{"formula": "hafnium zirconate", "sg": "Pc, no. 7", "case": "complex of a Sc dopant on a Hf site and a Ti dopant on a Hf site, polar orthorhombic phase, Hf and Zr in alternate (001) planes, charge 0, spin 1/2, about C1 symmetry, nucleus: Zr with 7 O at 2.02 to 2.29 Å, 2.28 Å from the atom with the most spin", "xc": "DFT-HSE06", "remark": "hardly checked against measurements for such a metal; a lower, rearranged state exists; the isotropic part is numerically unsure by about 3 MHz; the isotropic part lacks core polarization", "principal ⁹¹Zr hyperfine value (smallest in size) [MHz]": 6.82, "principal ⁹¹Zr hyperfine value (middle in size) [MHz]": 7.53, "principal ⁹¹Zr hyperfine value (largest in size) [MHz]": 8.12}